Calculated properties

gaseous SiHFBr2⁻, doublet, anion of: dibromofluorosilane by ωB97X-D3(BJ) -> angle F-Si-H 105 deg